First-principles data

Na2NbO6Ta in No. 146
functional: r²SCAN+rVV10
density: 5.47 g/cm³
energy above competing phases: 25 meV/atom
cohesive energy: 6.28 eV/atom

Se2Zr in No. 164
functional: AMSET (r²SCAN's bands fitted to HSE06's, with spin-orbit coupling)
mobility with 10¹⁹ electrons per cm³ at 300 K by AMSET: 71 cm²/(V s)
rate at which polar phonons scatter electrons in the pure crystal at 300 K: 78.5 per ps
share of polar phonons in the pure crystal's scattering of electrons at 300 K: 96 %

AcGeSb in No. 63
functional: r²SCAN+rVV10
volume: 29.3 Å³ per atom

H4La3Si in No. 123
functional: r2SCAN
volume: 17.5 Å³ per atom

Hg2NaSr in No. 38
functional: r2SCAN
energy of formation: -0.38 eV per atom

Al3Mn2Th in No. 191
functional: r2SCAN
root-mean-square Fermi velocity: 4.93 10⁵ m/s
excess of the majority spin's squared plasma frequency over the minority's: 3.8 eV²

Bi3S4 in No. 11
functional: r2SCAN
net moment: 0.00 μB per atom

BaCaO4Si in No. 156
functional: r2SCAN
energy of formation: -3.25 eV per atom

AgGaTe4Zn2 in No. 121
functional: r²SCAN+rVV10, averaged at 300 K
mean hole mass: 0.52 mₑ

AuO4P in No. 15
functional: HSE06
theoretical band gap: 3.53 eV

F6InTa in No. 148
functional: r²SCAN+rVV10
volume: 15.5 Å³ per atom

InLiMo3O8 in No. 156
functional: r²SCAN+U
energy of formation: -1.99 eV per atom